First-principles data

With B3LYP-D4/C-PCM, we obtain for AlCl2(H2O)-OAl(OH)2(H2O) (Al2O3 cluster model) + F⁻ at TS1 of aqueous Al-O bond cleavage (3 further explicit waters, etchant at 1 mol/L, a path on which the metal first binds the new group; at this point: Al-F forms and H transfer) a length of the Al–O bond to the leaving group of 1.866 Å, a magnitude of the imaginary frequency ν‡ of 114 cm⁻¹, a bond-forming Al–F distance of 2.566 Å and an angle of the bond being formed to the leaving-group bond of 78 degrees.
Calculations on the etch step (*Si)2(*SiH)Si• + SF6(g) → (*Si)2(*SiH)SiF + SF5(g) (the dangling bond taking F from SF6) on Si(100)-(2×1), with one H on each dimer atom (1.18 nm² cell) with transition-state theory on r²SCAN+rVV10 (remark: this method missed its lab check on barriers; semilocal DFT tends to lower or remove radicals' barriers) yield a common logarithm of the rate in s⁻¹ per empty site for crossing the barrier from the gas at 1 Torr and 25 °C of 0.8, a common logarithm of the rate in s⁻¹ per empty site for crossing the barrier from the gas at 1 Torr and 250 °C of 2.1, a common logarithm of the rate in s⁻¹ per empty site for crossing the barrier from the gas at 1 Torr and 600 °C of 3.0, a log10 of the rate constant in s⁻¹ for reaction from the adsorbed state at 25 °C of 7.6, a log10 of the rate constant in s⁻¹ for reaction from the adsorbed state at 250 °C of 10.1 and a log10 of the rate constant in s⁻¹ for reaction from the adsorbed state at 600 °C of 11.6.
Calculations on a surface Ga atom (bonded to 3 O, and to O of the adsorbate; 0.1 Å below the adsorbate-free surface's top heavy atom) beside the adsorbed product of the step H2O → OH* + H* (H2O dissociates at a bond to H) on bare β-Ga2O3(010) (coverage 0.73 per nm²) with r²SCAN+rVV10 (remark: the surface is metastable, as it has a lower form; the product may have lower forms) yield a d_min(Ga–O) of 1.80 Å, a length of the longest gallium–oxygen bond of 1.89 Å and a Ga–O(ads) bond length of 1.89 Å.
Calculations on an O atom (of a hydroxyl; neighbours Zn at 2.14 Å (which has 4 O), In at 2.22 Å (6 O), Zn at 2.23 Å (5 O); H at 0.965 Å; 0.97 Å from the defect) at interstitial H (charge -1; as a hydroxyl; nearest metals Ga at 2.6 Å, In at 2.7 Å, In at 2.7 Å, Zn at 2.8 Å and Zn at 2.8 Å) in amorphous In-Ga-Zn oxide (In:Ga:Zn = 3:1:2) with HSE06 ΔSCF on r²SCAN geometries (remark: a learned potential made the glass; metals trap two of the electrons, and in HSE06 such forms are almost never as stable as charge +1; includes a lasting rearrangement of the glass; without the cell's charged background, about 0.2 eV higher per unit of positive charge) yield a XPS chemical shift ΔE_b of the O 1s level relative to its mean in the defect-free film of 1.23 eV.
With transition-state theory on r²SCAN+rVV10, we obtain for the reaction Si-O + H2 → Si-H + H-O of one molecule with one Si-O bond in MgSiO3 glass (at one 1.56 Å bond of the attacked SiO4 unit, selected for low transition-state energy, the leaving O bridging 1 Si and 1 Mg at an angle of 144°) (remark: not checked against measurements; a learned potential made the glass; includes the molecule's move from another atom, where it may react more easily; the attacked bond doesn't fully break; no tunnelling or back reaction) a pre-exponential factor including the ZPE term at 25 °C (log10 of the value in s⁻¹) of 13.0, a pre-exponential factor including the ZPE term at 400 °C (log10 of the value in s⁻¹) of 12.5 and a pre-exponential factor including the ZPE term at 900 °C (log10 of the value in s⁻¹) of 12.3.
Calculations on MeOH adsorbed on GaN(0001), with three Cl for every four top Ga atoms (coverage 0.95 per nm², reacted: its O on 1 Ga, Cl came loose from the slab, and in the surface 6 Ga-Cl bonds opened and 2 Ga-Cl bonds formed) with r²SCAN+rVV10 (remark: not checked against measurements; the slab has an unscreened polarization field; other products may be lower) yield an E_ads for reactive adsorption from the gas phase (negative if exothermic) of -0.79 eV.
With optB86b-vdW on r²SCAN geometries, we obtain for Li migration by the vacancy mechanism in TiSi (space group Pnma) (on Si's site, paired with a vacancy of Si, axes b < c < a, rich limits set by the pure elements or spontaneous vacancies, ignoring other compounds) (remark: the same calculation in r2SCAN missed its lab check; diffusion in real samples may be far faster) an activation energy for diffusion including vacancy formation in the titanium-rich limit of 3.59 eV and an activation energy for diffusion including vacancy formation in the silicon-rich limit of 5.14 eV.
Calculations on Ga_i diffusion in Ti2CN (space group I4_1/amd) (ordered alloy) with RPBE on r²SCAN geometries (remark: not checked against measurements) yield a diffusion barrier along [100] of 1.36 eV, a 3D migration barrier of 2.06 eV and a formation energy of the highest transition state for Ga migration, referenced to bulk Ga of 9.75 eV.
Calculations on a boron substitutional on aluminum adjacent to a lithium substitutional on aluminum (B_Al–Li_Al) in wurtzite AlN (charge 0, spin 1, about C1 symmetry, nucleus: N with 1 B at 1.61 Å, 2 Al at 1.96 to 1.98 Å and 1 Li at 2.33 Å, with the most spin) with PBEsol on HSE06 geometries yield an isotropic hyperfine parameter A_iso of ¹⁴N of 8.93 MHz, a dipolar hyperfine coupling T of ¹⁴N (A∥ = A_iso + 2T) of 14.7 MHz, a ¹⁴N quadrupole coupling constant e²qQ/h of 3.75 MHz and an atomic spin population (Voronoi partitioning) of 0.633 electrons.
With optB86b-vdW on r²SCAN geometries, we obtain for a niobium substitutional on tungsten (Nb_W) in tungsten nitride WN (space group Pm-3m) (chemical potentials bounded by the elemental phases or spontaneous vacancy formation, competing compounds not considered) (remark: not checked against measurements) a defect formation energy of dissolved Nb, W-rich chemical potentials, bulk Nb reference of -0.82 eV and a defect formation energy of dissolved Nb, N-rich chemical potentials, bulk Nb reference of -1.90 eV.
Calculations on a Zn atom (neighbours O at 1.97, 2.00 and 2.03 Å; H at 1.64 Å; nearest metal Zn at 2.97 Å; 1.64 Å from the defect) at interstitial H (charge -1; as H on metal; nearest metals Zn at 1.6 Å, Zn at 1.8 Å, Zn at 2.9 Å, In at 2.9 Å and In at 3.1 Å) in amorphous In-Zn-O with In:Zn = 2:1 with r²SCAN ΔSCF (remark: not checked against measurements; a learned potential made the glass; usually not the lowest form at this charge; without the cell's charged background, about 0.2 eV higher per unit of positive charge) yield a XPS chemical shift ΔE_b of the Zn 2p level relative to its mean in the defect-free film of 0.37 eV.
Calculations on the aqueous cleavage of the Si-C bond of Si(OH)3-CH2F (a cluster model of a low-k film, as made or after a plasma) by water (3 additional explicit water molecules, pure water, associative mechanism) with LC-ωPBE-D3(BJ)/SMD//B3LYP-D4 (remark: this method missed its lab check; the change with temperature is unreliable) yield a log₁₀(k_TST/s⁻¹) per bond (pure H₂O, 80 °C) of -16.6 and a log₁₀(k_TST/s⁻¹) per bond (pure H₂O, 160 °C) of -12.9.
With r2SCAN meta-GGA, we obtain for an O atom (bonded to 2 In, 1 Ga and 1 Zn; 3.35 Å from the defect) at an O vacancy holding one H (charge -1; as H on metal; the missing O was bonded to 2 In, 1 Ga and 1 Zn; nearest metals Ga at 1.9 Å, Zn at 2.1 Å, In at 2.2 Å, In at 2.4 Å and In at 3.6 Å) in amorphous In-Ga-Zn-O (In:Ga:Zn = 3:2:1) (remark: not checked against measurements; a learned potential made the glass; it may ionize in a larger cell; metals trap two of the electrons, and in HSE06 such forms are almost never as stable as charge +1; without the cell's charged background, about 0.2 eV higher per unit of positive charge; with the core hole its sign may differ) an O 1s binding energy shift in the initial-state approximation, relative to the O mean in the pristine film of -0.22 eV and an O 1s BE shift (initial state only, same atom, defective minus pristine) of 0.03 eV.
Calculations on the elementary step cyclo[CH(CH3)CH2N(CH3)2SiO]* → SiN(CH2CH(CH3)(O))(CH3)2* on the Ni(111) surface with harmonic transition-state theory on RPBE//rev-vdW-DF2 yield a log10 k_f(200 °C) in s⁻¹ of -5.7, a log10 k_f(300 °C) in s⁻¹ of -2.6, a log10 k_f(400 °C) in s⁻¹ of -0.3 and a base-10 logarithm of the reverse reaction rate constant in s⁻¹ at 300 °C of 11.4.
Calculations on an As dangling bond (backed by two Ga and one In) with O in place of the As near the interface of Al2O3 on In0.5Ga0.5As(110) (1.0 Å inside In0.5Ga0.5As from its lower (110) interface with Al2O3 (interface 2)) with HISS (remark: one site in one model; one charge is only metastable; the defect moves or rebonds away from this site; a nearby site is lower; a lower state of another sort isn't counted; includes a wider rearrangement of the stack; the same calculation in HSE06 missed its lab check) yield an E_t − E_v (0/-1), In0.5Ga0.5As of 1.02 eV.
Calculations on an O atom (bonded to 1 In and 3 Zn; 3.05 Å from the defect) at an O vacancy holding one H (charge +1; as H on metal; the missing O was bonded to 1 In and 2 Zn; nearest metals Zn at 1.7 Å, Zn at 1.7 Å, Zn at 2.8 Å, In at 3.0 Å and In at 3.3 Å) in amorphous In-Ga-Zn oxide (In:Ga:Zn = 1:1:4) with LAK on r²SCAN geometries (remark: such values missed their lab check; a learned potential made the glass; includes a lasting rearrangement of the glass) yield an oxygen-17 quadrupolar coupling C_Q of 1.15 MHz.